DFT results

Q: What does hybrid DFT (HSE06) give for single O vacancy in a freestanding BiOCl monolayer (remark: such sites, shapes and spins missed their lab check)?
A: The total magnetic moment (spin only) in charge state +2 is 0.0 μB, the total magnetic moment (spin only) in charge state +1 is 1 μB, the total magnetic moment (spin only) in charge state 0 is 0.0 μB, the total magnetic moment (spin only) in charge state -1 is 1 μB and the total magnetic moment (spin only) in charge state -2 is 0.0 μB.

Q: What does hybrid DFT (HSE06) give for near-interface oxygen vacancy in a-Al₂O₃/a-SiO₂ (2.1 Å from interface 2 in a-Al₂O₃, coordinated by 3 Al) (remark: one site in one model)?
A: The net spin magnetic moment in charge state 0 is 0.00 μB and the smallest Al-Al interatomic distance across the vacant site (charge state 0) is 2.63 Å.

Task: estimate the hybrid DFT (HSE06) result for interstitial H near the interface of amorphous SiO2 on amorphous InGaZnO4 (6.0 Å into the amorphous SiO2 from interface 2, bonded to 1 O at charge +1, bonded to 1 Si at charge -1) (remark: one site in one model; its depth differs with its charge).
Answer: net spin magnetic moment in charge state -1 0.00 μB, length of the shortest bond formed by the H atom, with Si, charge state -1 1.483 Å and IAO partial charge on H (charge state -1) -0.23 e

Q: What does hybrid DFT (HSE06) give for near-interface oxygen vacancy in a-Hf₀.₅Zr₀.₅O₂/a-SiO₂ (2.7 Å deep in the a-Hf₀.₅Zr₀.₅O₂ layer measured from interface 1, bonded to 2 Hf and 1 Zr) (remark: one site in one model)?
A: The net spin magnetic moment in charge state +1 is 1 μB, the shortest distance between neighbouring atoms across the vacancy, Zr-Hf, charge state +1 is 3.15 Å and the max. Hirshfeld spin per atom (Hf, q = +1) is 0.26 μB.

Task: estimate the hybrid DFT (HSE06) result for V_O + H near the interface of a-HfO₂ on a-SiO₂ (1.2 Å deep in a-HfO₂, measured from interface 1) (remark: one site in one model; the passivant doesn't stay bonded at the defect).
Answer: net spin magnetic moment in charge state +2 1 μB, length of the shortest bond formed by the H atom, with O, charge state +2 0.968 Å, IAO partial charge on H (charge state +2) 0.39 e and max. Hirshfeld spin per atom (Hf, q = +2) 0.37 μB

Task: estimate the hybrid DFT (HSE06) result for nitrogen vacancy (V_N) in the vicinity of the Si₃N₄/Si(001) interface (0.2 Å from interface 2 in a-Si₃N₄, coordinated by 3 Si) (remark: one site in one model).
Answer: net spin magnetic moment in charge state +1 0.00 μB and smallest Si-Si interatomic distance across the vacant site (charge state +1) 2.41 Å

Task: estimate the hybrid DFT (HSE06) result for an O vacancy in the near-interface region of SiO₂ on strained Si₀.₅Ge₀.₅(001) (matched to Si) (2.7 Å from interface 1 in a-SiO₂, coordinated by 2 Si) (remark: one site in one model).
Answer: net spin magnetic moment in charge state +2 0.00 μB and smallest Si-Si interatomic distance across the vacant site (charge state +2) 5.03 Å

Q: What does hybrid DFT (HSE06) give for La_Mo point defect in suspended monolayer 2H-MoS₂ (remark: such sites, shapes and spins missed their lab check)?
A: The total magnetic moment (spin only) in charge state -2 is 1 μB, the nearest-neighbour La–S distance in charge state -2 is 2.71 Å and the net Bader charge of La in the -2 charge state is 1.60 e.

Task: estimate the hybrid DFT (HSE06) result for a silicon dangling bond with three oxygen back bonds near the interface between SiO₂ and Si(001) (model 3) (3.6 Å deep in a-SiO₂, measured from interface 2) (remark: one site in one model).
Answer: net spin magnetic moment in charge state 0 1 μB, length of the shortest bond formed by the Si atom, with O, charge state 0 1.621 Å, IAO partial charge on Si (charge state 0) 1.40 e and max. Hirshfeld spin per atom (Si, q = 0) 0.70 μB

Q: What does hybrid DFT (HSE06) give for gallium substituting for hafnium near the interface of amorphous HfO₂ on amorphous InGaZn₄O₇ (6.1 Å from interface 1 in a-HfO₂, coordinated by 7 O) (remark: one site in one model)?
A: The net spin magnetic moment in charge state 0 is 1 μB, the length of the shortest bond formed by the Ga atom, with O, charge state 0 is 1.87 Å, the IAO partial charge on Ga (charge state 0) is 1.04 e and the max. Hirshfeld spin per atom (O, q = 0) is 0.81 μB.

Q: What does hybrid DFT (HSE06) give for a three-coordinate Si site (bonded to 2 Si and 1 O) close to the interface in the Si(001)/nitrided SiO₂ IL/HfO₂ stack (0.4 Å above the lower Si(001)/SiO₂ interface, in the Si, interface 4) (remark: one site in one model)?
A: The net spin magnetic moment in charge state -1 is 0.00 μB, the length of the shortest bond formed by the Si atom, with O, charge state -1 is 1.712 Å and the IAO partial charge on Si (charge state -1) is 0.23 e.

Q: What does hybrid DFT (HSE06) give for a Si dangling bond (backed by two Ge and one O) with added Cl near the interface of HfO2/SiO2 on Si0.75Ge0.25(001) strained to Si (0.4 Å into Si₀.₇₅Ge₀.₂₅ from interface 4, the lower-side (001) Si₀.₇₅Ge₀.₂₅–SiO₂ interface) (remark: one site in one model)?
A: The net spin magnetic moment in charge state 0 is 0.00 μB, the length of the shortest bond formed by the Cl atom, with Si, charge state 0 is 2.058 Å and the IAO partial charge on Cl (charge state 0) is -0.28 e.